Simulation summary

crystal; theory; activation energy from the adsorbed reactant [eV]; transition-state energy referenced to the vapour-phase reactant [eV]
loss of one H atom from adsorbed NH₃ to the Ru(101̄1) surface, leaving NH₂* and H*; RPBE//rev-vdW-DF2; 1.05; 0.33